Simulation summary

an O vacancy with added N near the interface of amorphous SiO2 on amorphous InGaZnO4, 3.1 Å into the amorphous InGaZnO4 from interface 2 by DFT (r2SCAN) (remark: one site in one model; a metastable level in HSE06; the glass itself may hold the carrier; the defect moves or rebonds away from this site; includes a wider rearrangement of the stack; an unsure charge correction; its depth differs with its charge; the same calculation in HSE06 missed its lab check) => thermodynamic transition level ε(+4/+3) relative to the valence band maximum of amorphous InGaZnO4 1.49 eV